Hg2As3Br in C2/c was studied in GGA-PBEsol, where its cell volume per atom equals 25.1 Å³/atom.

CaRhSn5 in P4/mmm was studied in GGA-PBEsol, where its bulk resistivity at room temperature equals 34.4 μΩ·cm.

Within rVV10, Re1 Se1 Te1 in No. 6 is found to have a lowest optical-branch frequency at the BZ center (negative for an imaginary mode) of 90.58 cm⁻¹.

La5 Mg4 Y3 in No. 139 was studied in PET-OMat-S (machine-learned potential), where its polycrystalline transverse sound velocity equals 1.970 km s⁻¹ and its Debye temperature derived from elastic moduli equals 205.8 K.

rock-salt NaBr in Fm-3m was studied in GGA-PBEsol, where its max. Γ phonon freq. (computed cell) equals 150.7 cm⁻¹.

Within N12, Sb3AsNb4O16 in P1 is found to have an E_form of -2.11 eV atom⁻¹.

Within SOGGA, SrLaAg2P2 in P-3m1 is found to have an E_form of -0.81 eV atom⁻¹.

Within MACE-MPA-0 (machine-learned potential), Ca5 Se4 Te1 in No. 71 is found to have a lowest optical-branch frequency at the BZ center (negative for an imaginary mode) of 64.45 cm⁻¹.

Al5P4As in I-4m2 was studied in r²SCAN, where its hole conductivity effective mass (directional harmonic mean) equals 0.380 m_e.

Br3 F1 H1 Rb5 in No. 8 was studied in GGA-PBEsol, where its polycrystalline transverse sound velocity equals 1.405 km s⁻¹ and its Debye temperature derived from elastic moduli equals 144.1 K.

Hf3Zr2S6Se4 in P3m1 (at 2 GPa) was studied in HISS, where its calculated E_gap equals 1.08 eV.

Ba1 Cu1 Ga1 Zn2 in No. 44 was studied in r²SCAN, where its volumetric mass density equals 6.275 g cm⁻³, its average nearest-neighbor distance ⟨dNN⟩ equals 2.703 Å, its unit-cell parameter a equals 4.528 Å, its lattice constant b equals 4.532 Å, its unit-cell parameter c equals 10.35 Å and its mean distance d_avg of the 4 nearest atoms from the Cu site equals 2.550 Å.

Ge1 S4 Si1 in No. 88 was studied in MACE-MPA-0+D3(BJ) (machine-learned potential), where its cell volume per atom equals 21.3 Å³/atom.

Cu1 Ge2 Pd1 Sr1 in No. 119 (at 4 gigapascals) was studied in r²SCAN, where its density of states within about 0.2 eV of the Fermi energy equals 0.441 states/eV per atom.

S5 Se1 Sn3 in No. 157 ((0001) biaxial strain, ε = +0.75%) was studied in HSEsol, where its calculated E_gap equals 1.98 eV.

Within BLYP, Sc3Zn2Ga in P-3m1 (-1.6% biaxial strain in the (0001) plane) is found to have a density of states within about 0.2 eV of the Fermi energy of 0.817 states/eV per atom.